DFT results

KNbS2 (potassium niobium sulfide) in P6_3/mmc, no. 194, (10-10) face, terminated by a half layer of KNb, with S beneath / r2SCAN / outer atoms move out from slab middle (K): 0.26 Å / outer atoms move out from slab middle (Nb): -0.34 Å
Fe5Ge (iron germanide) in P-3m1, no. 164, (0001) face, terminated by a half layer of Ge, with Fe beneath / r2SCAN / outer atoms move out from slab middle (Ge): -0.16 Å
SrFeF5 in P21/c, (010) surface, ending in half a plane of F over F / r²SCAN+U / outer atoms move out from slab middle (F): 0.01 Å
Na2Pd3O4 (sodium palladium oxide) in Immm, no. 71, (0 0 1) face, Na-terminated, with 2 O beneath / r2SCAN (remark: The ionisation energy lies outside the usual range, so it may be wrong) / outer atoms move out from slab middle (Na): -0.18 Å
Ag3Co(CN)6(10-10) slab in P-31m, no. 162, terminated by a half layer of Ag, with 2 N beneath / r2SCAN / outer atoms move out from slab middle (Ag): -0.50 Å
Ag2ZrF6 (silver zirconium fluoride) in P4_2/mnm, no. 136, (0 0 1) face, Ag-terminated, with 2 F beneath / r2SCAN / outer atoms move out from slab middle (Ag): -0.13 Å
Ir-Au-Zn compound IrAu4Zn5 in P4/mmm, no. 123, (1 0 1) face, AuZn-terminated, with AuZn and IrZn beneath / r2SCAN / outer atoms move out from slab middle (Au): -0.28 Å / outer atoms move out from slab middle (Zn): 0.43 Å
α-Np(0 1 0) slab, Np-terminated, with Np beneath / r2SCAN / outer atoms move out from slab middle (Np): -0.04 Å
ordered Ba0.5Sr0.25Ca0.25Se(2 0 -1) slab in P2/m, no. 10, terminated by a half layer of Ba, with Se beneath / r²SCAN+rVV10 / outer atoms move out from slab middle (Ba): -0.04 Å
ordered Ba0.5Sr0.5PdP(10-10) slab in P-3m1, no. 164, terminated by P (out of PdP), with Pd (out of PdP) and BaSr beneath / r2SCAN / outer atoms move out from slab middle (P): -0.24 Å
Li2Nb4O11 (lithium niobium oxide) in C2/m, no. 12, (4 0 -1) face, O-terminated, with Li (out of LiO), a half layer of Nb, 2 O, O (out of LiO) and Nb beneath / r²SCAN+rVV10 / outer atoms move out from slab middle (O): -0.01 Å
NbAs2 (niobium arsenide) in C2/m, no. 12, (0 0 1) face, As-terminated, with Nb beneath / r2SCAN / outer atoms move out from slab middle (As): -0.50 Å